First-principles data

[HSE] bixbyite In2O3, N atom occupying an O lattice site (N(O)), charge +3, spin 1, about C1 symmetry, nucleus: In with 5 O at 2.09 to 2.17 Å, 2.58 Å from the atom with the most spin (remark: the isotropic part lacks core polarization): A_iso(¹¹⁵In) = -31.5 MHz, b(¹¹⁵In) (A∥ = a + 2b) = 4.60 MHz